Calculated properties

Calculations on tetragonal HfRu2Cu (space group P4/mmm) with r²SCAN yield a density of 12.66 g/cm3, an average nearest-neighbor distance of 2.726 Å, a cell parameter a of 3.923 Å, a length of lattice vector c of 3.786 Å and a mean bond length between the Ru site and its 12 nearest neighbours of 2.742 Å.
Calculations on trigonal Pt2NiAuAl6 (space group P3m1) with r²SCAN yield a density of 8.569 g/cm3, an average nearest-neighbor distance of 2.492 Å, a cell parameter a of 4.192 Å, a length of lattice vector c of 10.28 Å and a mean bond length between the Au site and its 11 nearest neighbours of 2.708 Å.